Simulation summary

Mg-V co-doped h-BN-like AlN (33.3% Mg, 16.7% V of cation sites), constrained to be planar, stress-free, one quasi-random Al24Mg16V8N48 cell
functional: LDA
remark: not checked against measurements
relative energy with respect to the wurtzite phase: -6.2 meV per formula unit

polar orthorhombic (Pca21) Hf0.5Zr0.5O2 with S on 3.12% of the anion sites, stress-free, one quasi-random Hf16Zr16O62S2 cell
functional: r²SCAN+rVV10
εr^S (static, mean): 23.9
static dielectric constant for E ∥ a (long axis), clamped cell: 21.3
εb at fixed strain (static): 25.2
static relative permittivity εr along the polar c-axis at constant strain: 25.2

adsorbate-free β-Si₃N₄(101̄0), etch step *NH + HBr(g) → Br (on 1 Si) + *NH-H (HBr splitting its H-Br bond; once the site has reacted with 1 HBr), 1.32 nm² cell
functional: RPBE//r²SCAN+rVV10
remark: not checked against measurements
reactant adsorption energy (negative if bound): -0.09 eV

tetragonal TaP [I4₁md], unsupported 0.65-nm-thick nanosheet with (112) faces, made, 6 atomic layers, unlike faces with the top one Ta-terminated, 300 K, current along [1-10]
functional: PBEsol on rescaled r²SCAN geometries
remark: not checked against measurements; functionals differ widely on its moments
ballistic conductance per unit width for a Fermi level shift of -0.2 eV: 3.24 G₀/nm
ballistic conductance per unit width for a Fermi level shift of -0.1 eV: 3.94 G₀/nm
ballistic conductance per unit width for a Fermi level shift of +0.1 eV: 3.64 G₀/nm
ballistic conductance per unit width for a Fermi level shift of +0.2 eV: 3.71 G₀/nm

gas-phase dissociative ionization e⁻ + AsMe2(NHMe) → AsMe(NHMe) + CH3⁺ + 2 e⁻
functional: CCSD(T)//ωB97X-D3(BJ)
remark: not checked against measurements
thermochemical threshold at 0 K: 12.43 eV

Ta(110) (clean surface), reaction BuSH → SBu* + H* (by S-H scission; BuSH = butanethiol), 1.23 nm² cell, gas at 10 Pa
functional: transition-state theory on r²SCAN+rVV10
remark: this method missed its lab check on sticking probabilities; an upper limit; no saddle was found
log10 of the reaction probability per impingement at T = 250 °C: 0.0

a-SiO₂ with an OH site density of 4.1 sites/nm², reaction O-H* + Hf(NMe2)4 → O-Hf(NMe2)3* + HNMe2 (Hf(NMe2)4 = tetrakis(dimethylamido)hafnium) at a full inhibitor layer of tris(dimethylamino)(methyl)silane (bound by SiMe(NMe2)3 + H* → SiC5H15N2* + C2H7N; 1.4 per nm²), 1.45 nm² cell
functional: HSE06-D3(BJ)//r²SCAN+rVV10
remark: not checked against measurements; one patch of a glass that a learned potential made; the slab has a lower form
energy of the transition state with respect to the separated reactants: -0.43 eV
ETS − EIS, with the adsorbed state as initial state (IS): 0.56 eV
reaction energy with the products still adsorbed, referenced to the separated reactants: -1.14 eV
overall energy change of reaction from isolated reactants to isolated products: -0.95 eV

H–Si(100)(2×1) with one Si–H bond per dimer atom, C atom (in C11H21O2; bonded to H and 2 C) of reacted 2,2,6,6-tetramethyl-3,5-heptanedione (enol) (turned into C11H21O2 (with H from the slab, on Si)), coverage 0.42 per nm²
functional: PBEsol ΔSCF on r²SCAN+rVV10 geometries
remark: not checked against measurements; other products may be lower
core-level C 1s binding-energy shift (relative to C bonded to H and 2 C in gaseous Hthd): -1.35 eV